According to PBE+D3(BJ), trigonal ordered Hg₀.₅Zn₀.₅Se [P3m1] (+1.6% (0001) biaxial strain) has a calculated bandgap energy of 0.00 eV.
At the GGA-PBEsol level, FePdB [Ima2] (on the lattice of FeCoB) shows a net magnetic moment μ of 0.56 μB/atom.
According to GGA-PBE, trigonal Fe₂Co₃Ni [P3m1] ((112̄0)-plane biaxial strain: +3%, cell clamped out of plane) has an average nearest-neighbour interatomic distance of 2.511 Å, a shortest bond length from Ni to its first coordination sphere of 2.511 Å and a longest Ni–X distance (X = first-shell neighbor) of 2.589 Å.
According to rev-vdW-DF2, hexagonal MoReSe₄ [P6̄m2] (at a pressure of 1.5 GPa) has a relative volume change of -3.386 %.
At the GGA-PBE level, monoclinic GaAl₂P₂As [Cm] (+2% (001) biaxial strain) shows an average volume per atom of 22.4 Å³ per atom.
At the GGA-PBEsol level, Ge7Si [P3m1] shows a ΔHf of 0.01 eV/atom.
According to PET-OMat-S (machine-learned potential), tetragonal CrCoAs [P4/nmm] has an average volume per atom of 13.0 Å³ per atom.
According to LDA, alpha-BaSnP₂O₈ (under uniaxial strain of +0.8% in the [001] direction) (remark: doubtful: it includes the strain energy of another functional's geometry) has a strain energy per atom of 0.798 meV per atom.
At the GGA-PBE level, tetragonal ordered Zr₀.₅Ti₀.₅N [P4/mmm] (+2.4% (001) biaxial strain) shows an out-of-plane strain normal to (001) of -1.079 %.
At the PET-MAD-S 1.6 (machine-learned potential) level, hexagonal Nb₃AlC₂ [P6₃/mmc] shows an average volume per atom of 13.5 Å³ per atom.
According to PBE+U, monoclinic Li₃FeAs₂O₈ [C2/c] has a maximum site-projected spin moment of 4.320 μB.
According to GGA-PBEsol, RuNiAl2 [P4/mmm] (-3% biaxial strain in the (001) plane) has an a-axis length of 2.882 Å, a lattice parameter c of 5.823 Å, a mass per unit volume of 7.336 g/cm³, an average nearest-neighbour interatomic distance of 2.498 Å, a shortest bond length from Ru to its first coordination sphere of 2.517 Å and a longest Ru–X distance (X = first-shell neighbor) of 2.912 Å.